Calculated properties

crystal  case  theory  remark  oxygen-17 quadrupolar coupling C_Q [MHz]
InGaZnO$_{4}$ in a low-density amorphous state at 5.53 g/cm³  O atom (bonded to 2 Ga at 1.76 to 1.79 Å), non-defective cell, melt-quench realization 5  r²SCAN with semicore states  such values missed their lab check; a learned potential made the glass  -6.66